Calculated properties

Calculations on Cs$_{2}$SeF$_{2}$Br$_{2}$Cl$_{2}$ [Fmmm, orthorhombic] with r2SCAN (remark: doubtful: the cell and its end members may not have kept one structure) yield a Cs$_{2}$SeF$_{2}$Cl$_{4}$–Cs$_{2}$SeF$_{2}$Br$_{4}$ mixing energy (I4/mmm endmembers as reference) of -0.035 meV atom⁻¹. Calculations on Cs$_{2}$SeF$_{2}$Br$_{3}$Cl [Fmm2, orthorhombic] with r2SCAN+D3(BJ)-ATM (remark: doubtful: the cell and its end members may not have kept one structure) yield a Cs$_{2}$SeF$_{2}$Cl$_{4}$–Cs$_{2}$SeF$_{2}$Br$_{4}$ mixing energy (I4/mmm endmembers as reference) of 2.365 meV atom⁻¹.